Simulation summary

Crystal & Symmetry & Theory & Remark & CBM effective mass [m₀] \\
\hline
ordered Ga$_{0.25}$Al$_{0.75}$P$_{0.5}$Sb$_{0.5}$ & Amm2, no. 38 & r²SCAN+D3(BJ) & doubtful & 0.19 \\